Calculated properties

low-density amorphous structure of InGaZnO4 at 5.24 grams per cubic centimetre, O atom (bonded to 1 In, 1 Ga and 1 Zn; 2.70 Å from the defect) at interstitial H (charge -1; as H on metal; nearest metals Zn at 1.8 Å, In at 1.9 Å, In at 2.8 Å, Ga at 2.8 Å and In at 3.1 Å) by r2SCAN (remark: not checked against measurements; a learned potential made the glass; usually not the lowest form at this charge; without the cell's charged background, about 0.2 eV higher per unit of positive charge; with the core hole its sign may differ) => initial-state ΔBE(O 1s) vs. the O mean in the defect-free film -0.06 eV, initial-state contribution to the O 1s binding energy shift, referenced to the same atom with no defect present 0.01 eV
amorphous In-Ga-Zn oxide (In:Ga:Zn = 3:1:2), O atom (bonded to 1 In, 1 Ga and 2 Zn; 3.91 Å from the defect) at an O vacancy holding two H (charge 0; as two H on metals; the missing O was bonded to 4 In; nearest metals In at 1.9 Å, In at 2.2 Å, In at 2.4 Å, In at 2.4 Å and Ga at 3.4 Å) by r2SCAN (remark: not checked against measurements; a learned potential made the glass; with the core hole its sign may differ) => initial-state ΔBE(O 1s) vs. the O mean in the defect-free film -0.07 eV, initial-state contribution to the O 1s binding energy shift, referenced to the same atom with no defect present 0.10 eV
amorphous indium gallium zinc oxide with an atomic ratio of In:Ga:Zn = 2:1:1, O atom (bonded to 2 In, 1 Ga and 1 Zn; 3.27 Å from the defect) at an O vacancy (charge 0; the missing O was bonded to 2 In, 1 Ga and 1 Zn; nearest metals Zn at 1.4 Å, In at 2.3 Å, In at 2.4 Å, Ga at 2.4 Å and Zn at 3.5 Å) by r2SCAN (remark: not checked against measurements; a learned potential made the glass; it may ionize in a larger cell; with the core hole its sign may differ) => initial-state ΔBE(O 1s) vs. the O mean in the defect-free film 0.42 eV, initial-state contribution to the O 1s binding energy shift, referenced to the same atom with no defect present 0.18 eV
amorphous indium gallium zinc oxide with an atomic ratio of In:Ga:Zn = 1:1:2, O atom (bonded to 2 In and 2 Zn; 2.96 Å from the defect) at an O vacancy holding one H (charge +1; as H on metal; the missing O was bonded to 2 In and 2 Zn; nearest metals Zn at 1.8 Å, In at 2.1 Å, In at 2.3 Å, Zn at 2.5 Å and In at 3.1 Å) by r2SCAN (remark: not checked against measurements; a learned potential made the glass; without the cell's charged background, about 0.2 eV higher per unit of positive charge; with the core hole its sign may differ) => initial-state ΔBE(O 1s) vs. the O mean in the defect-free film 0.31 eV, initial-state contribution to the O 1s binding energy shift, referenced to the same atom with no defect present -0.03 eV
amorphous Ga2O3 (a-Ga2O3), O atom (bonded to 4 Ga; 3.24 Å from the defect) at an O vacancy (charge +2; the missing O was bonded to 3 Ga; nearest metals Ga at 2.4 Å, Ga at 2.5 Å, Ga at 2.6 Å, Ga at 3.5 Å and Ga at 3.5 Å) by r2SCAN (remark: not checked against measurements; a learned potential made the glass; includes a lasting rearrangement of the glass; without the cell's charged background, about 0.2 eV higher per unit of positive charge; with the core hole its sign may differ) => initial-state ΔBE(O 1s) vs. the O mean in the defect-free film -0.05 eV, initial-state contribution to the O 1s binding energy shift, referenced to the same atom with no defect present -0.14 eV
amorphous indium gallium zinc oxide with an atomic ratio of In:Ga:Zn = 1:1:4, O atom (bonded to 4 Zn; 3.03 Å from the defect) at an O vacancy holding one H (charge -1; as H on metal; the missing O was bonded to 1 Ga and 2 Zn; nearest metals Ga at 1.9 Å, Zn at 2.0 Å, Zn at 2.5 Å, Zn at 3.5 Å and Zn at 3.6 Å) by r2SCAN (remark: not checked against measurements; a learned potential made the glass; metals trap two of the electrons, and in HSE06 such forms are almost never as stable as charge +1; includes a lasting rearrangement of the glass; without the cell's charged background, about 0.2 eV higher per unit of positive charge; with the core hole its sign may differ) => initial-state ΔBE(O 1s) vs. the O mean in the defect-free film 0.17 eV, initial-state contribution to the O 1s binding energy shift, referenced to the same atom with no defect present 0.16 eV
amorphous In-Ga-Zn oxide (In:Ga:Zn = 2:2:1), O atom (bonded to 3 Ga; 2.53 Å from the defect) at interstitial H (charge -1; as H on metal; nearest metals In at 2.0 Å, Ga at 2.1 Å, In at 2.2 Å, Ga at 2.6 Å and Ga at 3.0 Å) by r2SCAN (remark: not checked against measurements; a learned potential made the glass; usually not the lowest form at this charge; without the cell's charged background, about 0.2 eV higher per unit of positive charge; with the core hole its sign may differ) => initial-state ΔBE(O 1s) vs. the O mean in the defect-free film 0.45 eV, initial-state contribution to the O 1s binding energy shift, referenced to the same atom with no defect present -0.15 eV
amorphous indium gallium zinc oxide with an atomic ratio of In:Ga:Zn = 5:1:6, O atom (bonded to 3 In and 1 Zn; 2.82 Å from the defect) at an O vacancy holding one H (charge +1; as H on metal; the missing O was bonded to 2 In and 2 Zn; nearest metals Zn at 1.9 Å, In at 2.0 Å, In at 2.2 Å, Zn at 2.4 Å and Zn at 3.0 Å) by r2SCAN (remark: not checked against measurements; a learned potential made the glass; without the cell's charged background, about 0.2 eV higher per unit of positive charge; with the core hole its sign may differ) => initial-state ΔBE(O 1s) vs. the O mean in the defect-free film 0.38 eV, initial-state contribution to the O 1s binding energy shift, referenced to the same atom with no defect present 0.13 eV
amorphous In-Ga-Zn oxide (In:Ga:Zn = 1:3:2), O atom (bonded to 2 In, 1 Ga and 1 Zn; 3.92 Å from the defect) at an O vacancy holding one H (charge +1; as H on metal; the missing O was bonded to 1 In and 2 Ga; nearest metals Ga at 1.9 Å, Ga at 1.9 Å, In at 2.7 Å, Zn at 3.4 Å and In at 3.5 Å) by r2SCAN (remark: not checked against measurements; a learned potential made the glass; without the cell's charged background, about 0.2 eV higher per unit of positive charge; with the core hole its sign may differ) => initial-state ΔBE(O 1s) vs. the O mean in the defect-free film 0.55 eV, initial-state contribution to the O 1s binding energy shift, referenced to the same atom with no defect present 0.07 eV
amorphous In-Ga-Zn oxide (In:Ga:Zn = 10:1:1), O atom (bonded to 4 In; 3.38 Å from the defect) at an O vacancy holding one H (charge +1; as H on metal; the missing O was bonded to 4 In; nearest metals In at 2.0 Å, In at 2.3 Å, In at 2.6 Å, In at 2.7 Å and Ga at 3.4 Å) by r2SCAN (remark: not checked against measurements; a learned potential made the glass; without the cell's charged background, about 0.2 eV higher per unit of positive charge; with the core hole its sign may differ) => initial-state ΔBE(O 1s) vs. the O mean in the defect-free film -0.06 eV, initial-state contribution to the O 1s binding energy shift, referenced to the same atom with no defect present -0.01 eV
amorphous indium gallium zinc oxide with an atomic ratio of In:Ga:Zn = 2:1:2, O atom (of a hydroxyl; neighbours Zn at 1.92 Å (which has 4 O), In at 2.18 Å (5 O); H at 0.990 Å; 0.99 Å from the defect) at interstitial H (charge +1; as a hydroxyl; nearest metals Zn at 2.4 Å, In at 2.5 Å, Ga at 2.5 Å, Ga at 2.5 Å and Zn at 2.6 Å) by r2SCAN (remark: not checked against measurements; a learned potential made the glass; without the cell's charged background, about 0.2 eV higher per unit of positive charge; with the core hole its sign may differ) => initial-state ΔBE(O 1s) vs. the O mean in the defect-free film 0.88 eV, initial-state contribution to the O 1s binding energy shift, referenced to the same atom with no defect present 0.96 eV
amorphous indium gallium zinc oxide with an atomic ratio of In:Ga:Zn = 1:2:1, O atom (bonded to 2 In and 1 Ga; 2.92 Å from the defect) at an O vacancy holding one H (charge +1; as H on metal; the missing O was bonded to 1 In, 2 Ga and 1 Zn; nearest metals Ga at 1.8 Å, Ga at 2.1 Å, In at 2.2 Å, Zn at 2.4 Å and Zn at 3.6 Å) by r2SCAN (remark: not checked against measurements; a learned potential made the glass; without the cell's charged background, about 0.2 eV higher per unit of positive charge; with the core hole its sign may differ) => initial-state ΔBE(O 1s) vs. the O mean in the defect-free film -0.49 eV, initial-state contribution to the O 1s binding energy shift, referenced to the same atom with no defect present 0.10 eV
amorphous indium gallium zinc oxide with an atomic ratio of In:Ga:Zn = 1:3:6, O atom (neighbours Ga at 1.86 Å (which has 4 O), Ga at 1.98 Å (4 O), Zn at 2.06 Å (4 O), Zn at 2.08 Å (4 O); 3.01 Å from the defect) at an O vacancy (charge 0; the missing O was bonded to 2 Ga and 1 Zn; nearest metals Ga at 1.3 Å, Ga at 1.7 Å, Zn at 2.3 Å, Ga at 3.1 Å and Zn at 3.1 Å) by r2SCAN (remark: not checked against measurements; a learned potential made the glass; with the core hole its sign may differ) => initial-state ΔBE(O 1s) vs. the O mean in the defect-free film 1.22 eV, initial-state contribution to the O 1s binding energy shift, referenced to the same atom with no defect present 0.29 eV
amorphous indium gallium zinc oxide with an atomic ratio of In:Ga:Zn = 4:1:1, O atom (bonded to 4 In; to 3 In without the defect; 2.76 Å from the defect) at interstitial H (charge +1; as a hydroxyl; nearest metals Zn at 2.2 Å, Zn at 2.3 Å, In at 2.7 Å, In at 2.7 Å and In at 2.8 Å) by r2SCAN (remark: not checked against measurements; a learned potential made the glass; includes a lasting rearrangement of the glass; without the cell's charged background, about 0.2 eV higher per unit of positive charge; with the core hole its sign may differ) => initial-state ΔBE(O 1s) vs. the O mean in the defect-free film 0.09 eV, initial-state contribution to the O 1s binding energy shift, referenced to the same atom with no defect present 0.78 eV
In-Zn-O in the amorphous phase (In:Zn at. ratio 1:5), O atom (bonded to 4 Zn; 3.00 Å from the defect) at an O vacancy (charge 0; the missing O was bonded to 4 Zn; nearest metals Zn at 1.5 Å, Zn at 1.8 Å, Zn at 2.0 Å, Zn at 2.4 Å and Zn at 3.2 Å) by r2SCAN (remark: not checked against measurements; a learned potential made the glass; with the core hole its sign may differ) => initial-state ΔBE(O 1s) vs. the O mean in the defect-free film 0.16 eV, initial-state contribution to the O 1s binding energy shift, referenced to the same atom with no defect present 0.14 eV
In-Zn-O in the amorphous phase (In:Zn at. ratio 1:3), O atom (of a hydroxyl; neighbours Zn at 2.16 Å (which has 4 O), In at 2.25 Å (5 O), Zn at 2.26 Å (5 O); H at 0.974 Å; 0.97 Å from the defect) at interstitial H (charge +1; as a hydroxyl; nearest metals Zn at 2.2 Å, Zn at 2.3 Å, In at 2.7 Å, In at 2.8 Å and Zn at 2.9 Å) by r2SCAN (remark: not checked against measurements; a learned potential made the glass; without the cell's charged background, about 0.2 eV higher per unit of positive charge; with the core hole its sign may differ) => initial-state ΔBE(O 1s) vs. the O mean in the defect-free film 0.90 eV, initial-state contribution to the O 1s binding energy shift, referenced to the same atom with no defect present 1.11 eV